Calculated properties

When the GaAs(110)-supported Au_3 cluster (bare support) (lowest-energy structure lying parallel to the surface) is calculated with r2SCAN+rVV10, the shortest Au-Au distance within the cluster is 2.67 Å, the shortest distance to a surface Ga atom is 2.52 Å, the net Bader charge on the cluster is -0.64 e, the net Hirshfeld spin moment on the cluster is 0.2 μB and the adhesion energy against the free cluster frozen in this shape (positive if bound) is 5.39 eV.

We ran DFT (PBEsol) on Sc-doped layered hexagonal GaN (33.3% of cation sites, layers held flat) (+1% biaxial strain relative to the wurtzite phase's (0001) plane, one Ga32Sc16N48 SQS cell) (remark: the same calculation in HSE06 missed its lab check) and found that its computed band gap (counting any defect levels) is 1.93 eV.

When a Hf atom (bonded to 7 O at 1.98 to 2.32 Å; 7.1 Å into the amorphous HfSiO4 from the interface) in a stack of HfSiO4-covered Si(001) is calculated with r2SCAN ΔSCF on HSE06 geometries (remark: atoms' shifts narrowly missed their lab check; one small model of the interface; a final state kept from drawing electrons into an empty level; the frozen core made Hf's shifts 21% too large in test molecules), the core-level Hf 4f binding-energy shift (relative to the mean line inside the amorphous HfSiO4) is 0.00 eV.

We ran DFT (PBEsol) on polar orthorhombic (Pca21) ZrO2 with Ca on 3.12% of the cation sites and compensating vacancies on 1.56% of the O sites ((111) film at -3% biaxial strain, one quasi-random Zr31CaO63 cell) (remark: not checked against measurements) and found that its lattice constant a is 5.192 Å, its lattice constant b is 5.010 Å and its lattice constant c is 5.049 Å.